{"compound": "Al₂GaInN₄(010) slab", "space_group": "Cm", "system": "4.8 Å thick", "method": "r²SCAN", "E_vac − E_CBM [eV]": 4.01}
{"compound": "aluminium phosphide", "system": "(110) thin film, thickness ≈ 12 Å, N substituted for the outermost P", "method": "GGA-PBEsol", "E_vac − E_CBM [eV]": 4.28}
{"compound": "1T-hafnium diselenide", "system": "two-dimensional structure, thickness of 5 layers", "method": "GGA-PBE", "E_vac − E_CBM [eV]": 5.13}
{"compound": "lanthanum oxytelluride(101) slab", "space_group": "I4/mmm", "system": "3.9 Å thick", "method": "GGA-PBE", "E_vac − E_CBM [eV]": 1.45}
{"compound": "GaInN₂(100) slab", "space_group": "Pmn2₁", "system": "5.0 Å thick", "method": "GGA-PBEsol", "E_vac − E_CBM [eV]": 4.75}
{"compound": "In3Ga2As3Sb2", "space_group": "R3m", "system": "(11-20) surface, 6.6 Å film", "method": "SCAN", "E_vac − E_CBM [eV]": 4.45}
{"compound": "FeS2", "system": "(001) film, about 8 Å thick", "method": "LDA", "E_vac − E_CBM [eV]": 4.75}
{"compound": "Ge₅Si(010) slab", "space_group": "Imm2", "system": "12.1-Å-thick slab passivated with hydrogen", "method": "HSE06@PBE", "E_vac − E_CBM [eV]": 3.49}
{"compound": "Janus SnSSe", "system": "two-dimensional structure, thickness of 2 layers", "method": "PBE+D3(BJ)", "remark": "doubtful", "E_vac − E_CBM [eV]": 5.54}
{"compound": "AlInO₃(010) slab", "space_group": "Cc", "system": "12.3 Å thick", "method": "HSE06@PBE", "E_vac − E_CBM [eV]": 4.15}
{"compound": "GaInS₂", "system": "two-dimensional structure", "method": "HSE06@PBE", "remark": "doubtful", "E_vac − E_CBM [eV]": 3.75}
{"compound": "Zn₂MgO₃(112̄0) slab", "space_group": "P3m1", "system": "6.5 Å thick", "method": "GGA-PBEsol", "E_vac − E_CBM [eV]": 3.90}